Relaxed structures from a DFT study of these cases:
- a 2-atom Mg cluster on Si(100)-(2×1), with one H on each dimer atom
- a single Mg adatom on Si(100)-(2×1), with one H on each dimer atom
- a 3-atom Mg cluster on Si(100)-(2×1), with one H on each dimer atom
- a 4-atom Mg cluster on Si(100)-(2×1), with one H on each dimer atom
- a 5-atom Mg cluster on Si(100)-(2×1), with one H on each dimer atom
- a 6-atom Mg cluster on Si(100)-(2×1), with one H on each dimer atom

They can include metastable forms and reference structures, such as a clean host or a free molecule. Learned potentials proposed many of the starting structures, and made any amorphous part.

A slab (H24MgSi56), relaxed in r2SCAN+rVV10 with the first 32 atoms held:
81
Lattice="10.8715 0 0 0 10.8715 0 0 0 28.8" pbc="T T F"
H 0.804 0.807 2.006
H 6.238 0.805 2
H 1.911 1.913 2.006
H 7.349 1.916 2
H 3.522 3.525 2.006
H 8.956 3.523 2
H 4.629 4.631 2.006
H 10.066 4.633 2
H 0.802 6.241 2
H 6.24 6.243 2.006
H 7.347 7.349 2.006
H 1.913 7.351 2
H 3.52 8.959 2
H 8.958 8.961 2.006
H 4.631 10.069 2
H 10.064 10.067 2.006
Si -0.001 0.001 2.928
Si 5.434 0.001 2.928
Si 2.716 2.719 2.928
Si 8.152 2.719 2.928
Si -0.001 5.437 2.928
Si 5.434 5.437 2.928
Si 2.716 8.155 2.928
Si 8.152 8.155 2.928
Si 4.076 1.36 4.287
Si 9.511 1.36 4.287
Si 1.358 4.078 4.287
Si 6.793 4.078 4.287
Si 4.076 6.796 4.287
Si 9.511 6.796 4.287
Si 1.358 9.514 4.287
Si 6.793 9.514 4.287
Si 8.131 0.022 5.645
Si 5.455 2.698 5.645
Si 10.85 2.741 5.642
Si 8.174 5.417 5.642
Si 2.695 5.457 5.642
Si 0.019 8.133 5.642
Si 5.414 8.176 5.645
Si 2.738 10.852 5.645
Si 1.361 1.367 6.924
Si 4.069 4.075 6.924
Si 6.8 6.799 6.924
Si 9.508 9.507 6.924
Si 6.798 1.364 7.08
Si 9.518 4.085 7.074
Si 1.351 6.789 7.074
Si 4.071 9.51 7.08
Si 10.87 0.001 8.229
Si 5.434 5.437 8.229
Si 2.704 2.732 8.254
Si 8.165 8.142 8.254
Si 5.434 0.001 8.469
Si 8.164 2.73 8.474
Si 10.87 5.437 8.488
Si 2.705 8.144 8.474
Si 9.59 1.292 9.715
Si 4.005 1.43 9.71
Si 6.725 4.156 9.715
Si 4.144 6.717 9.715
Si 6.864 9.443 9.711
Si 1.279 9.582 9.715
Si 1.413 4.022 9.79
Si 9.456 6.852 9.79
Si 2.232 0.48 10.931
Si 4.956 3.204 10.931
Si 5.913 7.67 10.931
Si 8.637 10.394 10.931
Si 0.524 2.171 10.95
Si 3.264 4.912 10.95
Si 7.604 5.962 10.95
Si 10.345 8.703 10.95
Mg -0.001 5.437 12.149
H 2.605 0.102 12.327
H 5.333 2.831 12.328
H 5.536 8.043 12.328
H 8.264 10.771 12.328
H 0.149 2.501 12.363
H 2.935 5.286 12.363
H 7.934 5.588 12.363
H 10.72 8.373 12.363

A slab (H24MgSi56), relaxed in r2SCAN+rVV10 with the first 32 atoms held:
81
Lattice="10.8715 0 0 0 10.8715 0 0 0 28.8" pbc="T T F"
H 0.804 0.807 2.006
H 6.238 0.805 2
H 1.911 1.913 2.006
H 7.349 1.916 2
H 3.522 3.525 2.006
H 8.956 3.523 2
H 4.629 4.631 2.006
H 10.066 4.633 2
H 0.802 6.241 2
H 6.24 6.243 2.006
H 7.347 7.349 2.006
H 1.913 7.351 2
H 3.52 8.959 2
H 8.958 8.961 2.006
H 4.631 10.069 2
H 10.064 10.067 2.006
Si -0.001 0.001 2.928
Si 5.434 0.001 2.928
Si 2.716 2.719 2.928
Si 8.152 2.719 2.928
Si -0.001 5.437 2.928
Si 5.434 5.437 2.928
Si 2.716 8.155 2.928
Si 8.152 8.155 2.928
Si 4.076 1.36 4.287
Si 9.511 1.36 4.287
Si 1.358 4.078 4.287
Si 6.793 4.078 4.287
Si 4.076 6.796 4.287
Si 9.511 6.796 4.287
Si 1.358 9.514 4.287
Si 6.793 9.514 4.287
Si 8.131 0.021 5.642
Si 5.455 2.697 5.642
Si 10.849 2.74 5.644
Si 8.173 5.416 5.645
Si 2.696 5.458 5.645
Si 0.02 8.134 5.644
Si 5.414 8.177 5.642
Si 2.738 10.852 5.642
Si 1.363 1.363 6.923
Si 4.073 4.072 6.924
Si 6.796 6.801 6.924
Si 9.505 9.511 6.923
Si 6.787 1.354 7.073
Si 9.507 4.074 7.08
Si 1.362 6.8 7.08
Si 4.082 9.52 7.073
Si 10.87 0.001 8.23
Si 5.434 5.437 8.231
Si 2.729 2.707 8.251
Si 8.14 8.167 8.251
Si 5.434 0.001 8.484
Si 8.141 2.708 8.474
Si 10.87 5.437 8.469
Si 2.728 8.166 8.474
Si 9.579 1.281 9.716
Si 1.429 4.007 9.709
Si 6.715 4.146 9.717
Si 4.154 6.728 9.716
Si 9.44 6.867 9.709
Si 1.289 9.592 9.716
Si 4.021 1.415 9.789
Si 6.848 9.459 9.788
Si 0.477 2.235 10.931
Si 3.201 4.958 10.931
Si 7.668 5.915 10.932
Si 10.392 8.639 10.931
Si 2.17 0.527 10.951
Si 4.909 3.265 10.951
Si 5.96 7.609 10.951
Si 8.698 10.347 10.951
Mg 5.435 0.002 12.058
H 0.101 2.61 12.328
H 2.826 5.334 12.328
H 8.043 5.54 12.328
H 10.767 8.264 12.328
H 2.506 0.152 12.363
H 5.282 2.929 12.363
H 5.586 7.944 12.363
H 8.363 10.721 12.363

A slab (H24MgSi56), relaxed in PBEsol with the first 32 atoms held:
81
Lattice="10.8715 0 0 0 10.8715 0 0 0 28.8" pbc="T T F"
H 0.804 0.807 2.006
H 6.238 0.805 2
H 1.911 1.913 2.006
H 7.349 1.916 2
H 3.522 3.525 2.006
H 8.956 3.523 2
H 4.629 4.631 2.006
H 10.066 4.633 2
H 0.802 6.241 2
H 6.24 6.243 2.006
H 7.347 7.349 2.006
H 1.913 7.351 2
H 3.52 8.959 2
H 8.958 8.961 2.006
H 4.631 10.069 2
H 10.064 10.067 2.006
Si -0.001 0.001 2.928
Si 5.434 0.001 2.928
Si 2.716 2.719 2.928
Si 8.152 2.719 2.928
Si -0.001 5.437 2.928
Si 5.434 5.437 2.928
Si 2.716 8.155 2.928
Si 8.152 8.155 2.928
Si 4.076 1.36 4.287
Si 9.511 1.36 4.287
Si 1.358 4.078 4.287
Si 6.793 4.078 4.287
Si 4.076 6.796 4.287
Si 9.511 6.796 4.287
Si 1.358 9.514 4.287
Si 6.793 9.514 4.287
Si 8.129 0.023 5.638
Si 5.456 2.696 5.638
Si 10.848 2.741 5.641
Si 8.174 5.415 5.641
Si 2.695 5.459 5.641
Si 0.021 8.133 5.641
Si 5.413 8.178 5.638
Si 2.74 10.851 5.638
Si 1.363 1.363 6.915
Si 4.073 4.072 6.915
Si 6.796 6.801 6.915
Si 9.505 9.511 6.915
Si 6.787 1.354 7.067
Si 9.507 4.074 7.075
Si 1.362 6.8 7.075
Si 4.082 9.52 7.067
Si 10.87 0.001 8.221
Si 2.729 2.707 8.242
Si 5.434 5.437 8.221
Si 8.14 8.167 8.242
Si 5.434 0.001 8.474
Si 8.141 2.708 8.463
Si 10.87 5.437 8.459
Si 2.728 8.166 8.463
Si 9.579 1.282 9.701
Si 1.428 4.007 9.694
Si 6.715 4.146 9.701
Si 4.153 6.728 9.701
Si 9.441 6.866 9.694
Si 1.29 9.592 9.701
Si 4.021 1.414 9.773
Si 6.847 9.459 9.773
Si 2.167 0.53 10.927
Si 0.481 2.231 10.908
Si 4.905 3.269 10.928
Si 3.204 4.955 10.908
Si 7.664 5.919 10.908
Si 5.963 7.605 10.928
Si 10.388 8.643 10.908
Si 8.702 10.343 10.928
Mg 5.435 0.002 12.049
H 0.108 2.603 12.319
H 2.833 5.327 12.319
H 8.036 5.546 12.319
H 10.761 8.271 12.319
H 2.499 0.159 12.354
H 5.276 2.936 12.354
H 5.593 7.937 12.354
H 8.369 10.714 12.354

A slab (H24MgSi56), relaxed in rev-vdW-DF2 with the first 32 atoms held:
81
Lattice="10.8715 0 0 0 10.8715 0 0 0 28.8" pbc="T T F"
H 0.804 0.807 2.006
H 6.238 0.805 2
H 1.911 1.913 2.006
H 7.349 1.916 2
H 3.522 3.525 2.006
H 8.956 3.523 2
H 4.629 4.631 2.006
H 10.066 4.633 2
H 0.802 6.241 2
H 6.24 6.243 2.006
H 7.347 7.349 2.006
H 1.913 7.351 2
H 3.52 8.959 2
H 8.958 8.961 2.006
H 4.631 10.069 2
H 10.064 10.067 2.006
Si -0.001 0.001 2.928
Si 5.434 0.001 2.928
Si 2.716 2.719 2.928
Si 8.152 2.719 2.928
Si -0.001 5.437 2.928
Si 5.434 5.437 2.928
Si 2.716 8.155 2.928
Si 8.152 8.155 2.928
Si 4.076 1.36 4.287
Si 9.511 1.36 4.287
Si 1.358 4.078 4.287
Si 6.793 4.078 4.287
Si 4.076 6.796 4.287
Si 9.511 6.796 4.287
Si 1.358 9.514 4.287
Si 6.793 9.514 4.287
Si 8.13 0.021 5.653
Si 5.454 2.697 5.653
Si 10.85 2.739 5.655
Si 8.172 5.417 5.655
Si 2.697 5.457 5.655
Si 0.019 8.135 5.655
Si 5.415 8.177 5.653
Si 2.739 10.854 5.653
Si 1.364 1.364 6.944
Si 4.072 4.071 6.945
Si 6.797 6.803 6.945
Si 9.504 9.51 6.945
Si 6.784 1.351 7.093
Si 9.506 4.073 7.096
Si 1.362 6.801 7.096
Si 4.084 9.523 7.093
Si 10.87 0.001 8.258
Si 2.732 2.703 8.286
Si 5.434 5.437 8.259
Si 8.136 8.171 8.286
Si 5.434 0.001 8.524
Si 8.139 2.706 8.497
Si 10.87 5.437 8.491
Si 2.73 8.168 8.497
Si 1.426 4.01 9.744
Si 9.443 6.864 9.744
Si 9.576 1.282 9.751
Si 4.02 1.415 9.83
Si 6.716 4.143 9.751
Si 4.153 6.731 9.751
Si 6.849 9.458 9.83
Si 1.292 9.591 9.751
Si 2.167 0.528 10.996
Si 0.47 2.241 10.977
Si 4.907 3.269 10.996
Si 3.194 4.965 10.977
Si 7.674 5.908 10.977
Si 5.961 7.605 10.996
Si 10.399 8.633 10.977
Si 8.702 10.346 10.996
Mg 5.434 0.001 12.252
H 2.51 0.145 12.414
H 0.086 2.621 12.381
H 5.29 2.925 12.414
H 2.814 5.349 12.381
H 8.055 5.524 12.381
H 5.579 7.948 12.414
H 10.782 8.252 12.381
H 8.358 10.728 12.414

A slab (H24Mg2Si56), relaxed in r2SCAN+rVV10 with the first 32 atoms held:
82
Lattice="10.8715 0 0 0 10.8715 0 0 0 28.8" pbc="T T F"
H 0.804 0.807 2.006
H 6.238 0.805 2
H 1.911 1.913 2.006
H 7.349 1.916 2
H 3.522 3.525 2.006
H 8.956 3.523 2
H 4.629 4.631 2.006
H 10.066 4.633 2
H 0.802 6.241 2
H 6.24 6.243 2.006
H 7.347 7.349 2.006
H 1.913 7.351 2
H 3.52 8.959 2
H 8.958 8.961 2.006
H 4.631 10.069 2
H 10.064 10.067 2.006
Si -0.001 0.001 2.928
Si 5.434 0.001 2.928
Si 2.716 2.719 2.928
Si 8.152 2.719 2.928
Si -0.001 5.437 2.928
Si 5.434 5.437 2.928
Si 2.716 8.155 2.928
Si 8.152 8.155 2.928
Si 4.076 1.36 4.287
Si 9.511 1.36 4.287
Si 1.358 4.078 4.287
Si 6.793 4.078 4.287
Si 4.076 6.796 4.287
Si 9.511 6.796 4.287
Si 1.358 9.514 4.287
Si 6.793 9.514 4.287
Si 10.849 2.741 5.649
Si 8.174 5.416 5.648
Si 2.699 5.455 5.644
Si 0.017 8.137 5.644
Si 5.416 8.174 5.646
Si 2.736 10.853 5.645
Si 8.131 0.022 5.65
Si 5.455 2.698 5.65
Si 1.353 1.356 6.927
Si 4.08 4.083 6.931
Si 6.791 6.792 6.927
Si 9.515 9.518 6.931
Si 6.788 1.355 7.087
Si 9.515 4.082 7.085
Si 1.36 6.8 7.066
Si 4.071 9.509 7.073
Si 2.715 2.718 8.242
Si 8.152 8.154 8.244
Si 5.431 5.446 8.26
Si 0.006 10.868 8.261
Si 8.151 2.719 8.48
Si 0.009 5.45 8.481
Si 2.714 8.152 8.478
Si 5.422 10.86 8.488
Si 9.579 1.292 9.72
Si 3.999 1.428 9.731
Si 1.428 4.01 9.724
Si 6.725 4.148 9.72
Si 9.443 6.869 9.728
Si 6.86 9.437 9.732
Si 4.122 6.748 9.788
Si 1.312 9.56 9.789
Si 0.484 2.236 10.945
Si 4.944 3.209 10.944
Si 7.668 5.925 10.946
Si 8.639 10.383 10.946
Si 2.194 0.535 10.962
Si 3.231 4.903 10.953
Si 5.966 7.633 10.964
Si 10.337 8.673 10.958
Mg 2.723 8.178 12.037
H 0.114 2.613 12.344
H 5.312 2.839 12.345
H 8.044 5.553 12.345
H 8.267 10.754 12.346
H 2.562 0.182 12.376
H 2.857 5.233 12.375
H 5.611 8.005 12.376
H 10.68 8.3 12.373
Mg 2.15 6.997 14.895

A slab (H24Mg2Si56), relaxed in r2SCAN+rVV10 with the first 32 atoms held:
82
Lattice="10.8715 0 0 0 10.8715 0 0 0 28.8" pbc="T T F"
H 0.804 0.807 2.006
H 6.238 0.805 2
H 1.911 1.913 2.006
H 7.349 1.916 2
H 3.522 3.525 2.006
H 8.956 3.523 2
H 4.629 4.631 2.006
H 10.066 4.633 2
H 0.802 6.241 2
H 6.24 6.243 2.006
H 7.347 7.349 2.006
H 1.913 7.351 2
H 3.52 8.959 2
H 8.958 8.961 2.006
H 4.631 10.069 2
H 10.064 10.067 2.006
Si -0.001 0.001 2.928
Si 5.434 0.001 2.928
Si 2.716 2.719 2.928
Si 8.152 2.719 2.928
Si -0.001 5.437 2.928
Si 5.434 5.437 2.928
Si 2.716 8.155 2.928
Si 8.152 8.155 2.928
Si 4.076 1.36 4.287
Si 9.511 1.36 4.287
Si 1.358 4.078 4.287
Si 6.793 4.078 4.287
Si 4.076 6.796 4.287
Si 9.511 6.796 4.287
Si 1.358 9.514 4.287
Si 6.793 9.514 4.287
Si 8.133 0.02 5.642
Si 5.454 2.7 5.642
Si 10.849 2.736 5.641
Si 8.169 5.416 5.641
Si 5.418 8.176 5.641
Si 2.738 10.856 5.641
Si 2.698 5.456 5.65
Si 0.017 8.136 5.65
Si 1.358 1.36 6.926
Si 4.078 4.075 6.936
Si 6.794 6.796 6.926
Si 9.508 9.517 6.936
Si 6.793 1.36 7.058
Si 9.492 4.059 7.066
Si 1.357 6.796 7.082
Si 4.095 9.533 7.066
Si 10.865 0.014 8.251
Si 2.722 2.706 8.252
Si 5.447 5.431 8.252
Si 8.139 8.161 8.252
Si 10.848 5.415 8.449
Si 2.738 8.176 8.449
Si 5.452 0.019 8.481
Si 8.134 2.701 8.481
Si 1.4 4 9.702
Si 4.154 6.754 9.702
Si 9.433 6.838 9.702
Si 1.316 9.592 9.702
Si 9.56 1.292 9.791
Si 4.027 1.427 9.792
Si 6.726 4.127 9.793
Si 6.86 9.466 9.793
Si 3.139 5.015 10.902
Si 10.448 8.577 10.902
Si 2.209 0.506 10.963
Si 0.507 2.213 10.963
Si 4.826 3.328 10.954
Si 7.647 5.946 10.963
Si 5.939 7.647 10.964
Si 8.761 10.264 10.954
Mg 5.694 0.264 11.979
Mg 7.909 2.472 11.978
H 2.768 5.385 12.303
H 10.818 8.207 12.303
H 2.558 0.123 12.37
H 0.157 2.596 12.37
H 5.111 3.039 12.399
H 8.03 5.596 12.371
H 5.556 7.995 12.371
H 8.475 10.552 12.399

A slab (H24Mg2Si56), relaxed in r2SCAN+rVV10 with the first 32 atoms held:
82
Lattice="10.8715 0 0 0 10.8715 0 0 0 28.8" pbc="T T F"
H 0.804 0.807 2.006
H 6.238 0.805 2
H 1.911 1.913 2.006
H 7.349 1.916 2
H 3.522 3.525 2.006
H 8.956 3.523 2
H 4.629 4.631 2.006
H 10.066 4.633 2
H 0.802 6.241 2
H 6.24 6.243 2.006
H 7.347 7.349 2.006
H 1.913 7.351 2
H 3.52 8.959 2
H 8.958 8.961 2.006
H 4.631 10.069 2
H 10.064 10.067 2.006
Si -0.001 0.001 2.928
Si 5.434 0.001 2.928
Si 2.716 2.719 2.928
Si 8.152 2.719 2.928
Si -0.001 5.437 2.928
Si 5.434 5.437 2.928
Si 2.716 8.155 2.928
Si 8.152 8.155 2.928
Si 4.076 1.36 4.287
Si 9.511 1.36 4.287
Si 1.358 4.078 4.287
Si 6.793 4.078 4.287
Si 4.076 6.796 4.287
Si 9.511 6.796 4.287
Si 1.358 9.514 4.287
Si 6.793 9.514 4.287
Si 8.135 0.023 5.642
Si 5.457 2.702 5.642
Si 10.85 2.739 5.641
Si 8.172 5.417 5.641
Si 2.697 5.453 5.64
Si 0.015 8.135 5.639
Si 5.415 8.173 5.65
Si 2.736 10.853 5.65
Si 1.353 1.363 6.934
Si 4.075 4.076 6.927
Si 6.797 6.791 6.934
Si 9.509 9.513 6.927
Si 6.811 1.378 7.07
Si 9.51 4.076 7.059
Si 1.334 6.772 7.061
Si 4.074 9.512 7.083
Si 10.858 0.006 8.25
Si 2.706 2.732 8.252
Si 5.439 5.425 8.251
Si 8.165 8.145 8.252
Si 2.69 8.128 8.444
Si 5.454 0.021 8.452
Si 8.17 2.737 8.486
Si 10.849 5.416 8.48
Si 4.029 1.438 9.702
Si 4.114 6.716 9.7
Si 6.872 9.467 9.702
Si 1.278 9.553 9.699
Si 9.579 1.304 9.794
Si 1.402 4.007 9.794
Si 6.738 4.146 9.794
Si 9.441 6.841 9.793
Si 2.292 0.417 10.901
Si 5.851 7.731 10.902
Si 0.608 2.103 10.957
Si 4.918 3.226 10.964
Si 3.221 4.931 10.962
Si 7.538 6.046 10.957
Si 10.364 8.66 10.961
Si 8.659 10.356 10.964
Mg 8.402 2.968 11.973
Mg 10.6 5.164 11.973
H 2.667 0.047 12.3
H 5.481 8.105 12.3
H 0.324 2.393 12.401
H 5.264 2.847 12.372
H 2.877 5.314 12.369
H 7.828 5.762 12.401
H 10.748 8.316 12.368
H 8.28 10.702 12.372

A slab (H24Mg2Si56), relaxed in r2SCAN+rVV10 with the first 32 atoms held:
82
Lattice="10.8715 0 0 0 10.8715 0 0 0 28.8" pbc="T T F"
H 0.804 0.807 2.006
H 6.238 0.805 2
H 1.911 1.913 2.006
H 7.349 1.916 2
H 3.522 3.525 2.006
H 8.956 3.523 2
H 4.629 4.631 2.006
H 10.066 4.633 2
H 0.802 6.241 2
H 6.24 6.243 2.006
H 7.347 7.349 2.006
H 1.913 7.351 2
H 3.52 8.959 2
H 8.958 8.961 2.006
H 4.631 10.069 2
H 10.064 10.067 2.006
Si -0.001 0.001 2.928
Si 5.434 0.001 2.928
Si 2.716 2.719 2.928
Si 8.152 2.719 2.928
Si -0.001 5.437 2.928
Si 5.434 5.437 2.928
Si 2.716 8.155 2.928
Si 8.152 8.155 2.928
Si 4.076 1.36 4.287
Si 9.511 1.36 4.287
Si 1.358 4.078 4.287
Si 6.793 4.078 4.287
Si 4.076 6.796 4.287
Si 9.511 6.796 4.287
Si 1.358 9.514 4.287
Si 6.793 9.514 4.287
Si 8.132 0.021 5.64
Si 5.455 2.697 5.639
Si 10.85 2.74 5.646
Si 8.173 5.418 5.645
Si 2.695 5.458 5.645
Si 0.018 8.134 5.646
Si 5.415 8.175 5.641
Si 2.739 10.852 5.641
Si 1.365 1.362 6.925
Si 4.072 4.07 6.922
Si 6.798 6.804 6.927
Si 9.502 9.51 6.927
Si 6.788 1.354 7.065
Si 9.509 4.078 7.081
Si 1.359 6.799 7.082
Si 4.082 9.519 7.069
Si 0 -0.001 8.229
Si 5.436 5.434 8.227
Si 2.73 2.705 8.252
Si 8.131 8.175 8.263
Si 5.439 0 8.474
Si 8.141 2.709 8.465
Si 10.867 5.441 8.478
Si 2.726 8.165 8.471
Si 9.58 1.283 9.708
Si 1.431 4.004 9.716
Si 6.717 4.146 9.714
Si 4.153 6.722 9.71
Si 9.433 6.873 9.722
Si 1.285 9.588 9.719
Si 4.027 1.408 9.784
Si 6.836 9.468 9.808
Si 2.171 0.525 10.945
Si 0.475 2.23 10.933
Si 4.915 3.26 10.947
Si 3.208 4.953 10.934
Si 7.657 5.917 10.939
Si 10.381 8.651 10.942
Si 5.95 7.602 10.951
Si 8.698 10.361 10.951
Mg 5.33 10.863 12.034
H 0.1 2.602 12.331
H 2.839 5.331 12.331
H 8.024 5.548 12.34
H 10.75 8.287 12.344
H 2.535 0.145 12.353
H 5.296 2.915 12.357
H 5.56 7.913 12.368
H 8.394 10.751 12.37
Mg 6.715 9.612 14.512

A slab (H24Mg2Si56), relaxed in r2SCAN+rVV10 with the first 32 atoms held:
82
Lattice="10.8715 0 0 0 10.8715 0 0 0 28.8" pbc="T T F"
H 0.804 0.807 2.006
H 6.238 0.805 2
H 1.911 1.913 2.006
H 7.349 1.916 2
H 3.522 3.525 2.006
H 8.956 3.523 2
H 4.629 4.631 2.006
H 10.066 4.633 2
H 0.802 6.241 2
H 6.24 6.243 2.006
H 7.347 7.349 2.006
H 1.913 7.351 2
H 3.52 8.959 2
H 8.958 8.961 2.006
H 4.631 10.069 2
H 10.064 10.067 2.006
Si -0.001 0.001 2.928
Si 5.434 0.001 2.928
Si 2.716 2.719 2.928
Si 8.152 2.719 2.928
Si -0.001 5.437 2.928
Si 5.434 5.437 2.928
Si 2.716 8.155 2.928
Si 8.152 8.155 2.928
Si 4.076 1.36 4.287
Si 9.511 1.36 4.287
Si 1.358 4.078 4.287
Si 6.793 4.078 4.287
Si 4.076 6.796 4.287
Si 9.511 6.796 4.287
Si 1.358 9.514 4.287
Si 6.793 9.514 4.287
Si 8.131 0.022 5.646
Si 5.455 2.7 5.646
Si 10.849 2.74 5.646
Si 8.171 5.416 5.645
Si 2.698 5.457 5.642
Si 0.021 8.135 5.64
Si 5.415 8.174 5.642
Si 2.737 10.851 5.64
Si 1.355 1.353 6.922
Si 4.08 4.085 6.928
Si 6.787 6.791 6.928
Si 9.519 9.517 6.922
Si 6.79 1.36 7.082
Si 9.512 4.081 7.081
Si 1.364 6.801 7.068
Si 4.07 9.508 7.069
Si 2.719 2.714 8.229
Si 8.158 8.153 8.229
Si 5.418 5.453 8.262
Si 0.01 10.862 8.251
Si 8.149 2.723 8.478
Si 0.008 5.447 8.47
Si 2.718 8.153 8.477
Si 5.424 10.863 8.47
Si 9.583 1.288 9.713
Si 4.001 1.428 9.719
Si 1.434 4.006 9.706
Si 6.718 4.153 9.721
Si 9.444 6.87 9.719
Si 6.866 9.437 9.706
Si 4.12 6.752 9.805
Si 1.309 9.562 9.783
Si 2.195 0.54 10.948
Si 0.488 2.239 10.933
Si 4.94 3.203 10.941
Si 3.228 4.89 10.948
Si 7.669 5.931 10.941
Si 5.982 7.643 10.948
Si 10.332 8.676 10.948
Si 8.633 10.384 10.933
Mg 2.695 8.178 12.029
H 0.115 2.618 12.329
H 5.308 2.834 12.342
H 8.038 5.563 12.341
H 8.254 10.757 12.329
H 2.569 0.19 12.36
H 2.838 5.201 12.365
H 5.67 8.034 12.365
H 10.682 8.303 12.36
Mg 4.058 6.813 14.459

A slab (H24Mg2Si56), relaxed in PBEsol with the first 32 atoms held:
82
Lattice="10.8715 0 0 0 10.8715 0 0 0 28.8" pbc="T T F"
H 0.804 0.807 2.006
H 6.238 0.805 2
H 1.911 1.913 2.006
H 7.349 1.916 2
H 3.522 3.525 2.006
H 8.956 3.523 2
H 4.629 4.631 2.006
H 10.066 4.633 2
H 0.802 6.241 2
H 6.24 6.243 2.006
H 7.347 7.349 2.006
H 1.913 7.351 2
H 3.52 8.959 2
H 8.958 8.961 2.006
H 4.631 10.069 2
H 10.064 10.067 2.006
Si -0.001 0.001 2.928
Si 5.434 0.001 2.928
Si 2.716 2.719 2.928
Si 8.152 2.719 2.928
Si -0.001 5.437 2.928
Si 5.434 5.437 2.928
Si 2.716 8.155 2.928
Si 8.152 8.155 2.928
Si 4.076 1.36 4.287
Si 9.511 1.36 4.287
Si 1.358 4.078 4.287
Si 6.793 4.078 4.287
Si 4.076 6.796 4.287
Si 9.511 6.796 4.287
Si 1.358 9.514 4.287
Si 6.793 9.514 4.287
Si 8.134 0.023 5.637
Si 5.456 2.701 5.637
Si 10.852 2.737 5.637
Si 8.17 5.419 5.637
Si 2.696 5.455 5.637
Si 0.016 8.134 5.637
Si 5.413 8.176 5.647
Si 2.738 10.852 5.647
Si 1.356 1.361 6.928
Si 4.075 4.077 6.919
Si 6.794 6.795 6.928
Si 9.511 9.514 6.919
Si 9.511 4.078 7.046
Si 6.811 1.378 7.059
Si 1.339 6.778 7.058
Si 4.075 9.514 7.08
Si 10.859 0.005 8.243
Si 2.711 2.731 8.243
Si 5.438 5.426 8.243
Si 8.164 8.15 8.243
Si 5.455 0.022 8.444
Si 2.694 8.133 8.443
Si 8.17 2.737 8.464
Si 10.852 5.419 8.463
Si 4.032 1.44 9.694
Si 4.117 6.716 9.695
Si 6.873 9.471 9.695
Si 1.278 9.556 9.695
Si 9.578 1.31 9.768
Si 1.405 4.011 9.768
Si 6.743 4.145 9.768
Si 9.444 6.844 9.768
Si 2.283 0.434 10.887
Si 0.6 2.117 10.928
Si 4.926 3.231 10.944
Si 3.221 4.926 10.945
Si 7.549 6.039 10.927
Si 5.867 7.722 10.887
Si 10.359 8.66 10.945
Si 8.664 10.365 10.944
Mg 8.398 2.966 11.894
Mg 10.603 5.171 11.89
H 2.644 0.073 12.305
H 5.506 8.083 12.305
H 0.292 2.428 12.379
H 5.298 2.853 12.361
H 2.851 5.304 12.361
H 7.861 5.73 12.379
H 10.737 8.289 12.362
H 8.286 10.737 12.361

A slab (H24Mg2Si56), relaxed in rev-vdW-DF2 with the first 32 atoms held:
82
Lattice="10.8715 0 0 0 10.8715 0 0 0 28.8" pbc="T T F"
H 0.804 0.807 2.006
H 6.238 0.805 2
H 1.911 1.913 2.006
H 7.349 1.916 2
H 3.522 3.525 2.006
H 8.956 3.523 2
H 4.629 4.631 2.006
H 10.066 4.633 2
H 0.802 6.241 2
H 6.24 6.243 2.006
H 7.347 7.349 2.006
H 1.913 7.351 2
H 3.52 8.959 2
H 8.958 8.961 2.006
H 4.631 10.069 2
H 10.064 10.067 2.006
Si -0.001 0.001 2.928
Si 5.434 0.001 2.928
Si 2.716 2.719 2.928
Si 8.152 2.719 2.928
Si -0.001 5.437 2.928
Si 5.434 5.437 2.928
Si 2.716 8.155 2.928
Si 8.152 8.155 2.928
Si 4.076 1.36 4.287
Si 9.511 1.36 4.287
Si 1.358 4.078 4.287
Si 6.793 4.078 4.287
Si 4.076 6.796 4.287
Si 9.511 6.796 4.287
Si 1.358 9.514 4.287
Si 6.793 9.514 4.287
Si 8.136 0.022 5.651
Si 5.455 2.703 5.651
Si 10.852 2.737 5.652
Si 8.171 5.419 5.652
Si 2.695 5.453 5.652
Si 0.015 8.133 5.652
Si 5.417 8.173 5.659
Si 2.735 10.855 5.659
Si 4.076 4.079 6.947
Si 9.512 9.514 6.947
Si 1.355 1.364 6.955
Si 6.797 6.793 6.955
Si 6.817 1.384 7.083
Si 9.511 4.078 7.077
Si 1.337 6.775 7.085
Si 4.076 9.515 7.096
Si 10.854 0.013 8.281
Si 2.706 2.736 8.281
Si 5.446 5.421 8.281
Si 8.169 8.145 8.281
Si 5.459 0.026 8.467
Si 8.174 2.74 8.514
Si 10.851 5.417 8.515
Si 2.695 8.133 8.471
Si 4.036 1.438 9.73
Si 4.118 6.719 9.732
Si 6.872 9.475 9.731
Si 1.281 9.556 9.732
Si 9.583 1.316 9.83
Si 1.405 4.008 9.83
Si 6.75 4.149 9.83
Si 9.442 6.843 9.831
Si 2.306 0.416 10.946
Si 5.849 7.744 10.946
Si 0.615 2.105 10.999
Si 4.928 3.224 11.001
Si 3.227 4.934 11.002
Si 7.538 6.053 10.999
Si 10.367 8.665 11.003
Si 8.657 10.366 11.001
Mg 8.373 2.94 12.137
Mg 10.637 5.204 12.132
H 2.683 0.038 12.353
H 0.308 2.411 12.446
H 5.28 2.831 12.415
H 2.873 5.325 12.416
H 7.843 5.747 12.446
H 5.471 8.121 12.353
H 10.758 8.312 12.416
H 8.264 10.72 12.415
